Simulation summary

formula & system & method & remark & result \\
\hline
Si & substitutional Cd impurity (CdSi), charge 0, spin 1, about C3v symmetry, nucleus: Si with 4 Si at 2.36 Å, 5.84 Å from the atom with the most spin, mean of 6 alike & HSE06 & the ground state is unsure & Voronoi spin population of the atom 0.015 electrons; PAW-sphere s spin population of the atom 0.001 electrons; spin-up minus spin-down p occupation in the atom's PAW sphere 0.006 electrons; d-orbital spin population in the atom's PAW sphere 0.001 electrons \\
4H-CSi & Ni-for-Si substitution (NiSi), 4H polytype, charge -2, spin 1, on the hexagonal site of Si, about C3v symmetry, nucleus: C with 3 Si at 1.82 to 1.83 Å and 1 Ni at 2.02 Å, 2.02 Å from the atom with the most spin, mean of 3 alike & r²SCAN on HSE06 geometries & - & Voronoi spin population of the atom 0.113 electrons \\